DFT results

With transition-state theory on RPBE//r2SCAN+rVV10, we obtain for the reaction O-Ta(NMe2)2(OH)2* + H2O → O-Ta(NMe2)(OH)3* + HNMe2 (co-reactant's ligand exchange; following O-H* + Ta(NMe2)5 → O-Ta(NMe2)4* + HNMe2 and then O-Ta(NMe2)4* + H2O → O-Ta(NMe2)3(OH)* + HNMe2 and then O-Ta(NMe2)3(OH)* + H2O → O-Ta(NMe2)2(OH)2* + HNMe2; the grafted Ta is bonded to one O and one OH of the surface) on α-cristobalite SiO2(101) with 4.9 single silanols per nm² (1.63 nm² cell) (remark: r2SCAN+rVV10 missed its lab check on barriers) a log10 reaction rate (s⁻¹ per free site, from the gas, 1 Torr, 200 °C) of -0.6, a log10 reaction rate (s⁻¹ per free site, from the gas, 1 Torr, 300 °C) of -0.2, a log10 reaction rate (s⁻¹ per free site, from the gas, 1 Torr, 400 °C) of 0.0, a log10 of the rate constant (s⁻¹) for reaction from the adsorbed state at 100 °C of 7.3 and a log10 of the rate constant (s⁻¹) for reaction from the adsorbed state at 200 °C of 8.4.
With transition-state theory on HSE06-D3(BJ)//r2SCAN+rVV10 with a ωB97M-V cluster correction, we obtain for the reaction Sb(CH3)3(g) → Sb(CH3)2* + CH3* (dissociative adsorption) at the two atoms of one dimer (bare Si and bare Si) on otherwise H-covered Si(001)-2×1 (2.36 nm² cell) (remark: r2SCAN+rVV10 missed its lab check on barriers) a log10 reaction rate (s⁻¹ per free site, from the gas, 1 Torr, 600 °C) of 1.6, a log10 reaction rate (s⁻¹ per free site, from the gas, 1 Torr, 800 °C) of 1.6, a log10 reaction rate (s⁻¹ per free site, from the gas, 1 Torr, 1000 °C) of 1.7, a log10 of the rate constant (s⁻¹) for reaction from the adsorbed state at 400 °C of 1.6, a log10 of the rate constant (s⁻¹) for reaction from the adsorbed state at 600 °C of 4.1 and a log10 of the rate constant (s⁻¹) for reaction from the adsorbed state at 800 °C of 5.6.
Calculations on the etch step (*Ge)Si(OH)3 + H2O(g) → *GeH + Si(OH)4(g) (H2O breaking the last Si-Ge back bond) on Ge(111), with one H on each top Ge atom (1.25 nm² cell) with transition-state theory on RPBE//r2SCAN+rVV10 (remark: r2SCAN+rVV10 missed its lab check on barriers) yield a log10 reaction rate (s⁻¹ per free site, from gas, 1 Torr, 25 °C) of -16.0, a log10 reaction rate (s⁻¹ per free site, from gas, 1 Torr, 250 °C) of -8.3, a log10 reaction rate (s⁻¹ per free site, from gas, 1 Torr, 600 °C) of -4.1 and a log10 of the rate constant in s⁻¹ for reaction from the adsorbed state at 25 °C of -7.6.